First-principles data

| formula | space group | case | theory | remark | result |
|---|---|---|---|---|---|
| InAu₂ | I4/mmm, tetragonal | - | DFT-r2SCAN | - | a 3.723 Å; c lattice constant 8.417 Å |
| Sn₃TiSSe₇ | P3m1, trigonal | iron incorporated on the titanium sublattice (Fe_Ti), 1 of 4 replaced | r2SCAN+rVV10 | - | a 3.751 Å; c lattice constant 24.51 Å; average distance from the dopant site to its 6 nearest neighbors 2.572 Å; change in average atomic volume -0.208 % |
| Ga₂FeRu₄Mg | P4/mmm, tetragonal | silicon incorporated on the gallium sublattice (Si_Ga) (14-fold site), 1 of 8 replaced | DFT-PBEsol | not the ground state | a 4.199 Å; c lattice constant 6.014 Å; average distance from the dopant site to its 14 nearest neighbors 2.755 Å; change in average atomic volume -0.678 % |
| ordered Ag₃In₀.₅Al₀.₅ | P4/mmm, tetragonal | - | DFT-r2SCAN | - | a 4.097 Å; c lattice constant 8.332 Å |
| Sn₃Cu₄AgNi₈ | Pmmm, orthorhombic | - | DFT-r2SCAN | - | a 3.836 Å; length of lattice vector b 6.953 Å; c lattice constant 7.654 Å |
| iron(IV) chloride | Cmmm, orthorhombic | - | rVV10 | - | a 7.625 Å; length of lattice vector b 8.300 Å; c lattice constant 3.423 Å |
| WC-type ZrSe | - | - | DFT-r2SCAN | - | a 3.580 Å; c lattice constant 3.626 Å |
| SnLi₂Na₂O₄ | P1̄, triclinic | - | DFT-r2SCAN | - | a 3.188 Å; length of lattice vector b 5.686 Å; c lattice constant 6.328 Å; calculated density 3.806 g/cc; avg. NN distance rNN 2.036 Å; average distance from Sn to its 6 nearest neighbors 2.112 Å |
| NiSeO3 | Pnma | - | DFT-HSE06 | not the ground state | a 5.902 Å; length of lattice vector b 7.543 Å; c lattice constant 4.949 Å |
| strontium tin oxide | P2₁/m, monoclinic | - | DFT-r2SCAN | - | a 6.242 Å; length of lattice vector b 4.104 Å; c lattice constant 6.821 Å |
| barium ferroniobate | P4/mmm, tetragonal | titanium incorporated on the niobium sublattice (Ti_Nb), 1 of 4 replaced | DFT-PBEsol | not the ground state | a 3.977 Å; c lattice constant 8.068 Å; average distance from the dopant site to its 6 nearest neighbors 1.977 Å; change in average atomic volume -2.026 % |
| BiSc₆Se₃ | P2₁/m, monoclinic | - | DFT-PBEsol | - | a 11.10 Å; length of lattice vector b 3.844 Å; c lattice constant 11.39 Å; calculated density 5.434 g/cc; avg. NN distance rNN 2.658 Å; cell angle beta (conventional cell) 115.9 ° |
| In5Al2As7 | I-4m2 | Zn substituting for In (site 1 of 3), 1 in 10 | DFT-r2SCAN | - | a 4.178 Å; c lattice constant 42.13 Å; average distance from the dopant site to its 4 nearest neighbors 2.468 Å; change in average atomic volume -1.761 % |
| aluminium | Immm, orthorhombic | substitutional iridium (Ir_Al), 1 of 48 replaced | DFT-PBEsol | - | a 2.849 Å; length of lattice vector b 2.837 Å; c lattice constant 3.955 Å; average distance from the dopant site to its 12 nearest neighbors 2.757 Å; change in average atomic volume -1.123 % |
| Al₂Fe₃Si | P3̄m1, trigonal | ruthenium incorporated on the iron sublattice (Ru_Fe) (8-fold site), 1 of 27 replaced | DFT-PBEsol | - | a 3.963 Å; c lattice constant 4.868 Å; average distance from the dopant site to its 8 nearest neighbors 2.468 Å; change in average atomic volume 0.729 % |
| Rh₂SrO₆ | P3̄1m, trigonal | - | DFT-r2SCAN | doubtful: the cells may be in different spin or electronic states, so their differences needn't come from the stated change | a 5.192 Å; c lattice constant 5.341 Å |